Computed values

In3ScTe6 [R3]
functional: SevenNet-l3i5 (machine-learned potential)
remark: without LO-TO splitting
top zone-centre optical mode: 200 cm-1

Al6GaBN8 [F-43m], 4.5 GPa
functional: PBEsol
remark: without LO-TO splitting
top zone-centre optical mode: 789 cm-1

ordered Ga0.2In0.8As0.6P0.4 [R3m]
functional: GFN1-xTB (tight binding)
remark: without LO-TO splitting
top zone-centre optical mode: 343 cm-1

HgPb4S3Se2 [I4mm]
functional: r2SCAN
remark: without LO-TO splitting
top zone-centre optical mode: 207 cm-1

Na2GeTeO6 [R-3], fixed Na2TiTeO6 cell
functional: PBEsol
remark: without LO-TO splitting
top zone-centre optical mode: 729 cm-1

VNbMgO2F8 [Cm], uniaxial strain ∥ [100]: +3.6%
functional: MACE-MPA-0+D3(BJ) (machine-learned potential)
remark: without LO-TO splitting
top zone-centre optical mode: 1059 cm-1

Ba4AsTe2I [I4/mmm]
functional: PET-OMAD-S (machine-learned potential)
remark: without LO-TO splitting
top zone-centre optical mode: 145 cm-1

ordered Hf0.5Ti0.5O2 [I4_1md]
functional: PBEsol
remark: without LO-TO splitting
top zone-centre optical mode: 798 cm-1

Li3AgI4 [I-42m]
functional: r2SCAN
remark: without LO-TO splitting
top zone-centre optical mode: 307 cm-1

TiSe2 [P6_3mc], biaxially strained by +0.8% in the (0001) plane
functional: r²SCAN+D3(BJ)
remark: without LO-TO splitting
top zone-centre optical mode: 313 cm-1

MoW2Ta3 [P4/mmm]
functional: EAM (force field)
remark: without LO-TO splitting
top zone-centre optical mode: 203 cm-1

Sr3PBr3 [Pm-3m], on the lattice of Ca3PBr3
functional: r2SCAN
remark: without LO-TO splitting
top zone-centre optical mode: 253 cm-1

ordered YSb0.2As0.8 [Immm]
functional: r2SCAN
remark: without LO-TO splitting
top zone-centre optical mode: 217 cm-1

FrLiCuPo2 [I-4m2]
functional: r2SCAN
remark: without LO-TO splitting
top zone-centre optical mode: 326 cm-1

RhAg2RbF6 [R-3]
functional: PBEsol
remark: without LO-TO splitting
top zone-centre optical mode: 501 cm-1

Cu2Pt2AsPS4 [Cm], 12 GPa
functional: PBEsol
remark: without LO-TO splitting
top zone-centre optical mode: 477 cm-1

Sr4Ti3O10 [I4/mmm], +1% biaxial strain in the (001) plane, other dimensions held
functional: r2SCAN
remark: without LO-TO splitting
top zone-centre optical mode: 732 cm-1

Bi2PbS4 [R-3m], fixed CaBi2S4 cell
functional: rVV10
remark: without LO-TO splitting
top zone-centre optical mode: 255 cm-1

Zn2MnBa2As2O2 [I4/mmm], biaxially strained by -1% in the (001) plane
functional: r2SCAN
remark: without LO-TO splitting
top zone-centre optical mode: 417 cm-1

NiCuO2 [C2/m]
functional: PBEsol
remark: without LO-TO splitting
top zone-centre optical mode: 440 cm-1

Al2InN3 [P3m1], 3 GPa
functional: PBEsol
remark: without LO-TO splitting
top zone-centre optical mode: 796 cm-1

Li3Sb [Fm-3m], strained +1.2% in shear between [110] and [001]
functional: HSE06
remark: without LO-TO splitting
top zone-centre optical mode: 349 cm-1

WO2 [Fm-3m], +0.5% biaxial strain in the (001) plane
functional: PBEsol
remark: without LO-TO splitting
top zone-centre optical mode: 566 cm-1

PtLi2K2O4 [C2/m]
functional: r²SCAN+D3(BJ)-ATM
remark: without LO-TO splitting
top zone-centre optical mode: 721 cm-1